DFT results

Crystal & Symmetry & Method & Assured hole DOS mass m$_{dh}$ calculated with the HSE06 hybrid functional [mₑ] \\
\hline
CaAs2P & P-1 & HSE06 & 0.53 \\